Formula	Symmetry	Case	Theory	Remark	Result
C substituting for Si at the coincidence interface of B20 CoSi(001) with bcc Ta(110)	-	one solute atom per 1.15 nm², matched at 6:15 surface cells, rotated by 1°, Ta strained by 2.7% and -3.2%	r2SCAN meta-GGA	this method missed its lab check; an idealized interface, with no sites tried inside the Ta; r2SCAN probably overstates its magnetism; a lower structure may exist; a lower, rearranged form isn't counted; may not be fully relaxed; the host has moments that may be an artifact; the interface was relaxed in a higher electronic state; the conductor would break within itself first	solute-induced change in the work of separation per solute atom in the Rice-Wang model, solute on the CoSi side after fracture (negative = embrittling) 1.57 eV; change in work of separation per unit area, solute on the CoSi fracture surface 0.22 J/m2
4H-SiC	P63mc	Sc on Si's site next to vanadium (V, which isn't a vacancy) on Si's site, 4H polytype, charge +1, spin 1/2, on the quasi-cubic site of Si and the quasi-cubic site of Si, about C1 symmetry, nucleus: V with 4 C at 1.83 to 1.93 Å, part of the defect, 5.13 Å from the atom with the most spin	DD-PBE0 on HSE06 geometries	not checked against measurements	⁵¹V nuclear quadrupole coupling constant (NQCC) 3.85 MHz
a-InGaZnO (In:Ga:Zn = 2:1:3)	-	Ga atom (bonded to 4 O at 1.81 to 1.90 Å), defect-free, quenched sample 5	HSE06 on r2SCAN geometries	such values missed their lab check; a learned potential made the glass	gallium-71 quadrupolar coupling C_Q 19.9 MHz
clean (0001) surface of ruthenium	-	band of the symmetric C-H stretch of CH3 bonded to three Ru (one mode per cell) at the reacting site after the step OMe* → O* + CH3* (earlier: OMe is adsorbed alone), 1.0 nm² cell	GGA-PBEsol	not checked against measurements; the product may have lower forms	IR intensity per cell with the field normal to the surface 0.2 km/mol
Si3H8(ads) on (Co,Si)-terminated CoSi(100) (Si precoverage = 13.7 atoms/nm²)	-	1.17 nm² cell	r2SCAN+rVV10//rev-vdW-DF2	the same calculation in rev-vdW-DF2 missed its lab check on clean surfaces; the slab's lower magnetic state isn't used	adsorbate binding energy (negative = attractive) -0.56 eV
diamond-cubic Ge	-	complex of a single vacancy and a single vacancy, in its lowest form at each charge	HSE06 hybrid DFT	the spin is unsure	(-2/-3) defect level above the top of the valence band 0.63 eV; pressure coefficient of ε(-2/-3) − EV 7 meV/GPa; pressure coefficient of EC − ε(-2/-3) 43 meV/GPa
Te on Mo's site in free-standing monolayer 2H-MoTe2	-	-	r2SCAN+rVV10	such values missed their lab check	(+1/0) defect level above the top of the valence band 0.05 eV
a-InGaZnO (In:Ga:Zn = 2:1:2)	-	In atom (bonded to 6 O; 2.64 Å from the defect) at interstitial H (charge +1; as a hydroxyl; nearest metals Zn at 2.4 Å, Zn at 2.4 Å, In at 2.5 Å, In at 2.6 Å and Ga at 2.7 Å)	LAK on r2SCAN geometries	such values missed their lab check, which had only other elements; a learned potential made the glass	¹¹⁵In C_Q -71 MHz
reaction Zr(CH3O)* → Zr* + CH3O* on Si-terminated ZrSi2(021) (axes c < a < b)	-	-	rev-vdW-DF2	a much lower path may exist	d(Zr–O) at the transition state for the bond being cleaved 3.20 angstrom; magnitude of the imaginary frequency at the transition state in the rigid-slab approximation 133 1/cm; q_Bader(ads) at the TS 0.15 e; ZPE(TS) − ZPE(reactant state) -0.01 eV
alpha-Al2O3	R-3c	N on O's site next to Zn on Al's site, charge -1, spin 1/2, about C1 symmetry, nucleus: O with 4 Al at 1.85 to 1.99 Å, 2.63 Å from the atom with the most spin	HSE06 hybrid DFT	-	integrated p spin density inside the atomic PAW sphere 0.027 electrons
α-cristobalite SiO2(101) slab bearing 4.9 single silanols (≡Si-OH) per square nanometer of surface	-	band of the O-H stretch of hydrogen-bonded OH bonded to Si (one mode per cell) at the reacting site after the step O-SiMe3* + ZrCl4 → O-ZrCl3* + SiMe3Cl (earlier: SiMe3(NMe2) binds at O-H and loses NMe2 as HNMe2), 1.6 nm² cell	GGA-PBEsol	not checked against measurements; the product may have lower forms; rough, from few k-points	IR band intensity per simulation cell (sum over both field directions parallel to the surface) 830 km/mol
H diffusion along the coincidence interface of Ru(0001) with O-terminated α-quartz SiO2(0001)	-	matched at 13:4 surface cells, rotated by 13.9°, SiO2 strained by -0.9% and -0.9%	GGA-PBEsol	the same calculation in r2SCAN missed its lab check; an idealized interface; metastable, as the host can rebuild around the defect; some host atoms leave their sites in the lowest form; includes a shift of the silica, which depends on the coverage	segregation energy relative to the most stable site in bulk Ru (negative = favourable) -1.22 eV